Calculated properties

r2SCAN on HSE06 geometries run on c-indium oxide, Mg–Zr defect pair (MgIn–ZrIn), charge +1, spin 1/2, on the In site with 6 O at a mean 2.18 Å and the In site with 6 O at a mean 2.19 Å, about C1 symmetry, nucleus: In with 5 O at 2.09 to 2.19 Å, 2.58 Å from the atom with the most spin finished: quadrupole coupling eQVzz/h of ¹¹⁵In = 134 MHz, net spin on the atom (in its Voronoi cell) = -0.005 electrons